Simulation summary

At the r2SCAN level, tetragonal HfZrSiGeO8 (space group I-4m2, no. 119) ((001) biaxial strain, ε∥ = +3.6%, ε⊥ = 0) shows a me* of 2.48 m₀. According to LDA, tetragonal gallium niobate (GaNbO4) (space group P-4m2, no. 115) (remark: doubtful) has a me* of 0.69 m₀. According to RPBE+D3, tetragonal Na2Zn2CSe (space group P4mm, no. 99) (uniaxially strained by +1.2% along [001]) has a me* of 0.12 m₀. According to LDA, trigonal InGaAlP3 (space group P3m1, no. 156) ([1-100], [0001] shear strain component = +2.4%) has a me* of 0.11 m₀. According to GFN1-xTB (tight binding), HfTi3O8 (space group Immm) (+2.25% biaxial strain in the (001) plane) (remark: doubtful) has a me* of 1.43 m₀. At the PBE level, trigonal PbCdSSe (space group P3m1, no. 156) shows a me* of 0.23 m₀. At the PBEsol level, GaAlN2 (space group P3m1) shows a me* of 0.24 m₀. According to r2SCAN, berlinite (aluminum phosphate) (space group P3121, no. 152) (external pressure of 10 GPa) has a me* of 0.46 m₀. At the PBE level, monoclinic MgSbF5 (space group P21/c, no. 14) ((010) biaxial strain, ε∥ = +1.6%, ε⊥ = 0) shows a me* of 0.92 m₀. At the r2SCAN level, a nanosheet of Sn3Se4S2 (uniaxially strained in-plane by -1%, normal to a shortest lattice vector) shows a me* of 0.34 m₀. According to PBEsol, calcite-type GaBO3 (space group R-3c) has a me* of 0.57 m₀. According to PBE+D3(BJ), orthorhombic TaMo2ReS8 (space group Pmm2, no. 25) ((010) in-plane biaxial strain of -1%) (remark: doubtful) has a me* of 0.59 m₀. At the PBEsol level, Cs2KInI6 (space group Fm-3m) (+1.2% biaxial strain in the (001) plane) shows a me* of 0.32 m₀. According to r2SCAN, a sheet of InGa5Te6 (+2.4% biaxial strain in its plane) has a me* of 0.23 m₀. At the PBE level, SrPbZrTiO6 (space group Pmm2) (+1.5% uniaxial strain along [001]) (remark: doubtful) shows a me* of 0.85 m₀. At the r2SCAN level, monoclinic HfO2 (space group P21/c) (-2.25% biaxial strain in the (001) plane, other dimensions held) shows a me* of 1.18 m₀. According to MS2, rhombohedral ScBi2AlO6 (space group R3, no. 146) has a me* of 1.10 m₀. At the PBEsol level, rhombohedral ScNbCo2Bi2 (space group R3m, no. 160) shows a me* of 0.97 m₀. According to PBEsol, cubic cadmium aluminate (CdAl2O4) (space group Fd-3m, no. 227) (at the lattice parameters of ZnAl2O4) has a me* of 0.35 m₀. According to PBE, a nanosheet of SnPtS4 has a me* of 0.54 m₀. According to PW91, tetragonal BaAl2ZrO6 (space group P4/mmm, no. 123) has a me* of 0.62 m₀. According to r2SCAN, orthorhombic SnSi3O8 (space group Immm, no. 71) has a me* of 0.36 m₀. At the mBJ level, chalcopyrite beryllium silicon nitride (space group I-42d, no. 122) (remark: doubtful) shows a me* of 0.39 m₀. According to PBEsol, monoclinic Ta3NbO10 (space group Pm, no. 6) has a me* of 0.60 m₀.